First-principles data

We ran hybrid DFT (HSE06) on the vacancy–silicon complex (V_In–Si_Ga) in CuAu-type In0.5Ga0.5As (ordered arrangement of the alloy atoms) (remark: Si_Ga–v_In can rearrange into a lower defect) and found that its spin magnetic moment in the 0 charge state is 2 Bohr magnetons.
When the (1 0 0) surface plane of simple cubic Sb (outermost layer Sb, subsurface Sb) is calculated with r2SCAN+rVV10, the surface energy σ is 0.50 J/m^2.
We ran r2SCAN with HSE06 band edges on a barium monovacancy (V_Ba) in BaZn2(AsO4)2 (P21/c) and found that its (-/2-) double acceptor level above the valence band is 2.12 eV and its (-/2-) double acceptor level below the conduction band is 3.07 eV.
We ran hybrid DFT (HSE06) on the (1 0 -1) surface plane of Sr2VO(AsO4)2 (Cc) (outermost layer 2 O, subsurface 2 O and Sr2VOAs2, from the bulk band edges) and found that its conduction band minimum below the vacuum level is 3.65 eV.